Simulation summary

## Zr3TiVAg in I4/mmm
DFT-PBEsol results
remark: doubtful
cell volume per atom: 18.8 A^3/atom

## Pt2Co5Cu in Cmmm, no. 65
EAM (force field) results
cell volume per atom: 11.9 A^3/atom

## ZrPtSe3Te in Cm
r2SCAN+D3(BJ) results
cell volume per atom: 24.8 A^3/atom

## Sc3RhGaAl2SnGe in Pm, no. 6
DFT-HSE06 results
cell volume per atom: 18.3 A^3/atom